| Formula | Space group | Case | Method | Result |
|---|---|---|---|---|
| MgSi10N14 | P21/m | temperature: 300 | Boltzmann equation in r2SCAN | smallest principal value of the lattice thermal conductivity tensor at 300 K calculated with the r²SCAN functional 24.54 W/m-K; average frequency-normalised phonon broadening at 300 K at the r2SCAN level 0.3 %; off-diagonal share of the lattice thermal conductivity at 300 K from r2SCAN Boltzmann transport 1.04 % |
| Hf7TiO16 | P-1 | - | Boltzmann equation in r2SCAN | smallest principal value of the lattice thermal conductivity tensor at 300 K calculated with the r²SCAN functional 4.90 W/m-K; ⟨Γ/ω⟩ (phonon BTE, r2SCAN, 300 K) 1.80 % |